Computed values

| Formula | Space group | Theory | Remark | Energy of formation [eV/atom] |
|---|---|---|---|---|
| Ta3NbCo2 | Fmm2 | LDA | - | -0.27 |
| ordered Ba0.25Ca0.75Se | P63/mmc | MACE-MPA-0 (machine-learned potential) | - | -2.00 |
| Cu2SiSe3 | Imm2 | PET-OMAD-S (machine-learned potential) | - | -0.28 |
| PtPd3GeSi3 | P4mm | PET-MAD-S 1.6 (machine-learned potential) | - | -0.21 |
| Pd3Te2 | R32 | PET-OMat-S (machine-learned potential) | - | -0.40 |
| Zn2Rh3Sb | P-3m1 | r2SCAN+D3(BJ)-ATM+SOC | - | -0.48 |
| Ti2TaVC2 | Cm | HSE06 | - | -0.65 |
| InGaBi2 | P3m1 | LDA | - | 0.03 |
| Ta2W3Ru2 | R-3m | optB88-vdW | doubtful: it includes the strain energy of another functional's geometry | -0.04 |
| Ni3Pt3Co3WMn2 | P-1 | LDA | doubtful: it includes the strain energy of another functional's geometry | -0.06 |
| PbHgCu2S2Te2 | Fmm2 | PET-MAD-S 1.6 (machine-learned potential) | - | -0.21 |
| FeInSrF6 | P3m1 | r2SCAN+rVV10 | - | -2.96 |
| MgRhPdGa | F-43m | LDA | - | -0.71 |
| CuLa2LiO2Se2 | P-4m2 | MACE-MPA-0 (machine-learned potential) | - | -2.32 |
| Ga4B2N4AsP | Cm | HSE06 | - | -0.37 |
| Ru4Al9In3 | P2/m | optB88-vdW | doubtful: it includes the strain energy of another functional's geometry | -0.38 |
| Ga2HfMg | P4/mmm | vdW-DF-C09 | - | -0.36 |
| Pt2B | Pnnm | r2SCAN+SOC | - | -0.24 |
| Al5Ir | I4/mcm | WC | doubtful: it includes the strain energy of another functional's geometry | -0.45 |
| CdHgSTe | R3m | PET-OMAD-S (machine-learned potential) | - | -0.27 |
| TiSc3N4 | Cmmm | MS1 | - | -1.95 |
| Ag2La2Ca2SeS5 | Cm | PBEsol | - | -1.58 |
| Ag2Zn2In2TeSe5 | P1 | r2SCAN | - | -0.58 |
| Sc2InYN4 | R-3m | LDA | - | -1.65 |